Simulation summary

HSE06 ΔSCF on r2SCAN+rVV10 geometries run on NH2/H-terminated AlN(10-10) (one NH2 on each top-layer Al, one H on each top-layer N), Cl atom (in ClH2Si; bonded to Si; accepting 3 H bonds from N) of the adsorbed product of the step N-H* + SiH2Cl2 → N-SiH2Cl* + HCl, adsorbed at an areal density of 1.08/nm² (remark: its lab check passed, but had no case like this; the product may have lower forms) finished: Cl 2p3/2 XPS peak position on a binding-energy scale zeroed at the adsorbate-free surface's vacuum level and calibrated with one measured line = 201.65 eV
HSE06 + Boltzmann transport with a constant relaxation time run on tetragonal V2H (space group I41/amd), r²SCAN geometry (remark: the same calculation in r2SCAN missed its lab check on Hall coefficients for a constant mean free path) finished: weak-field ordinary Hall coefficient at 295 K with the magnetic field along the a axis = 1.41 ×10⁻¹⁰ m³/C, 295 K low-field ordinary Hall coefficient (B along c, electrons negative, holes positive) = 1.34 ×10⁻¹⁰ m³/C, direction-averaged ordinary low-field Hall coefficient R_H at 295 K (negative for electrons) = 1.38 ×10⁻¹⁰ m³/C
r2SCAN+rVV10 run on indium-doped wurtzite AlN (16.7% of cation sites), (0001) film, +3% biaxial strain, one Al40In8N48 SQS (remark: this method missed its lab check) finished: ε_∞,⊥ = 4.70, out-of-plane optical dielectric constant (parallel to c) = 4.84
r2SCAN-D4//ωB97X-D3(BJ) run on gaseous SiCl3(NSi2H6), name: trichloro(disilylamino)silane (remark: not checked against measurements) finished: first vertical ionization energy = 9.69 eV, AIE = 9.24 eV, adiabatic electron affinity = 0.71 eV, anion VDE = 2.91 eV
r2SCAN+rVV10 run on SiH2(NEt2)2 adsorbed on bare anatase TiO2(101), molecular adsorption, coverage 0.52 nm⁻² (remark: partly dissociated, with a bond stretched by over 18%; at best metastable, as a reacted form is lower in r2SCAN+rVV10) finished: deformation energy of the surface = 2.26 eV, E_def(adsorbate) = 4.31 eV, interaction energy (E_int) of the distorted fragments, adsorbate and surface = -7.90 eV, ΔE_c,nl on adsorption (nonlocal dispersion term) = -0.85 eV
HSE06 on r2SCAN geometries run on amorphous oxide with a metal composition of In:Ga:Zn = 2:2:1, O atom (bonded to 3 In and 1 Zn; 2.60 Å from the defect) at interstitial H (charge +1; as a hydroxyl; nearest metals Zn at 2.3 Å, In at 2.5 Å, Zn at 2.6 Å, In at 2.6 Å and In at 2.8 Å) (remark: such values missed their lab check; a learned potential made the glass) finished: nuclear quadrupole coupling constant C_Q of ¹⁷O = -2.85 MHz
r2SCAN+rVV10//rev-vdW-DF2 run on SiHOC(CF3)(CHC(CF3)(O))* on Cu(111) (remark: the same calculation in rev-vdW-DF2 missed its lab check) finished: formation energy relative to H2O(g), CH4(g), SiH4(g), HF(g) and H2(g) = 9.01 eV
ωB97M-V//r2SCAN+rVV10 run on non-crystalline Si3N4 with 4.3 surface NH2 and 4.3 surface NH per square nanometer, reaction N-H* + Ta(NMe2)5 → N-Ta(NMe2)4* + HNMe2 (Ta(NMe2)5 = pentakis(dimethylamido)tantalum), A = 1.16 nm² per cell (remark: r2SCAN+rVV10 missed its lab check on barriers; its edge-sharing tetrahedra may be unusually reactive; one patch of a glass that a learned potential made; the slab has a lower form) finished: activation barrier from the adsorbed state = 0.71 eV, apparent activation energy relative to the separated reactants = -0.49 eV
r2SCAN meta-GGA run on symmetrical [-111] tilt boundary on the (972) plane (Σ = 67) in f.c.c. iridium finished: largest cavity radius, center to nearest nucleus = 2.21 Å
RPBE run on Rh/TiC(100) (single adatom, bare surface), not reacted with the substrate (remark: the same calculation in r2SCAN+rVV10 missed its lab check) finished: energy gain on adsorption of an isolated atom, E(slab) + E(free atom) − E(adatom/slab) = 3.64 eV
scalar-relativistic PBE0 run on isolated neutral Mn–Tc atom pair, zero of energy at infinitely separated atoms, lowest electronic state obtained (remark: not checked against measurements) finished: V(r = 0.25 Å) = 10921.4 eV, V(r = 0.3 Å) = 7114.5 eV, V(r = 0.35 Å) = 4751.9 eV, V(r = 0.4 Å) = 3312.9 eV, V(r = 0.45 Å) = 2371.4 eV, V(r = 0.5 Å) = 1735.4 eV
r2SCAN on HSE06 geometries run on 4H-SiC (space group P63mc), interstitial C (C_i), 4H polytype, charge +1, spin 1/2, about C1 symmetry, nucleus: C with 1 C at 1.31 Å and 2 Si at 1.83 to 1.84 Å, part of the defect, 1.31 Å from the atom with the most spin finished: Voronoi spin population of the atom = 0.230 electrons
TASK on r2SCAN+rVV10 geometries run on short-circuited thin-film capacitor of (001)-oriented P4mm PbTiO3 contacted by the MoO2 planes of two SrMoO3(001) electrodes, 17 cation layers, PbO-terminated, cubic perovskite SrMoO3 strained to match the film, abrupt interfaces, single domain (remark: not checked against measurements; sensitive to the k-mesh; carriers spilled into the film in r2SCAN+rVV10, so barriers and fields reflect a pinned band edge, not the interface) finished: through-thickness electric field in the film (positive along P, negative against it) = -3.1 MV/cm
r2SCAN with HSE06 band edges run on CuAu-ordered GaAlAs2 (space group P-4m2), interstitial Au, an ordered alloy (remark: a lower state may be missing) finished: zero-phonon line (ZPL) for hole capture at q = -1 = 1.11 eV, Franck-Condon shift d_FC for capture of a hole by a center of charge -1 = 0.33 eV, free-to-bound emission linewidth at 300 K (hole capture in charge state -1) = 0.32 eV
rev-vdW-DF2 run on atomic H on C-precovered Rh(111) (4.0 C/nm²), in-plane cell area 1.01 nm² finished: shortest H–Rh bond length between adsorbate and surface = 1.84 Å
PBEsol on rescaled r2SCAN geometries run on tetragonal Ti2N (space group P42/mnm), C interstitial (C_i), preferred site, C from CH4 with H2 evolution (remark: not checked against measurements; the lowest interstitial has a host atom off its site, which may take a high barrier to reach; in the undisturbed crystal it would dissolve less, bind to vacancies much more strongly and perhaps move faster) finished: solution energy without ZPE correction = 0.87 eV, dissolution energy with r2SCAN zero-point correction = 0.33 eV
HSE06 hybrid DFT run on MgO (space group Fm-3m), Os on Mg's site, in its lowest form at each charge (remark: the supercell may bias an open shell's anisotropy; not checked against measurements) finished: P_min (q = +1, E_F at VBM), lowest principal value of the elastic dipole tensor P_ij (P > 0 for expansion) = 1.9 eV, elastic dipole P_mid (intermediate eigenvalue, positive for outward expansion of the crystal), charge +1, E_F = VBM = 1.9 eV, highest principal component of the elastic dipole tensor, P_max (charge state +1, Fermi level at the valence band maximum, positive for expansion of the host) = 3.3 eV
ωB97M-V//ωB97X-D3(BJ) run on dissociative attachment process e + CoI(CO)2 → I⁻ + Co(CO)2 in the gas phase (remark: not checked against measurements; the double hybrid and the other functionals disagree) finished: minimum energy thermochemically required for the reaction at 0 K = -0.18 eV
HSE06 (relaxed in HSE06) run on interstitial O2 in a-InGaZnO4, mean over positions adjacent to cavities, electron chemical potential at the CBM, measured from O2 gas (remark: a learned potential made the glass; not checked against measurements, and a related check on crystals missed; without dispersion) finished: formation energy in charge state 0 = 1.01 eV, formation energy in charge state -1 = 0.18 eV, formation energy in charge state -2 = -0.28 eV
r2SCAN meta-GGA run on an extra N atom in amorphous WSi2, in one cell, at the most stable site, with nearby atoms Si 1.72, Si 1.74, Si 1.76 Å away, without zero-point energy (remark: not checked against measurements; a learned potential made the glass) finished: absorption energy per atom at the most stable site relative to N2 gas = -1.10 eV
LAK on r2SCAN geometries run on amorphous oxide with a metal composition of In:Ga:Zn = 4:2:3, O atom (bonded to 1 In and 2 Ga; 3.44 Å from the defect) at interstitial H (charge -1; as H on metal; nearest metals In at 1.9 Å, In at 1.9 Å, Zn at 3.5 Å, Zn at 3.5 Å and In at 3.6 Å) (remark: such values missed their lab check; a learned potential made the glass; usually not the lowest form at this charge; includes a lasting rearrangement of the glass) finished: nuclear quadrupole coupling constant C_Q of ¹⁷O = 4.56 MHz
ωB97M-V//ωB97X-D3(BJ) run on electron-impact ion-pair formation from gas-phase WOCl4 giving WCl4⁺ and O⁻ (remark: not checked against measurements) finished: minimum energy thermochemically required for the reaction at 0 K = 12.60 eV
RPBE//rev-vdW-DF2 run on reaction Pt(CH2CHCH2)2(g) + 2 SiH3Cl(g) → PtSi(s) + 2 CH3CHCH2(g) + SiCl2(g) + 2 H2(g) (remark: this method missed its lab check, putting depositions too far uphill) finished: reaction energy (electronic) = -1.71 eV, free energy change of the reaction at 200 °C, 1 bar of each gas = -3.08 eV, free energy change of the reaction at 300 °C, 1 bar of each gas = -3.36 eV, free energy change of the reaction at 400 °C, 1 bar of each gas = -3.65 eV
detailed balance with unit sticking on RPBE//rev-vdW-DF2 run on Ni/Si-terminated NiSi(111) with adsorbed CH3CH(CH3)NH2 (remark: the same calculation in rev-vdW-DF2 missed its lab check on binding energies) finished: log10 of the desorption rate constant in s⁻¹ at 200 °C = 9.7, log10 of the desorption rate constant in s⁻¹ at 300 °C = 10.9, log10 of the desorption rate constant in s⁻¹ at 400 °C = 11.8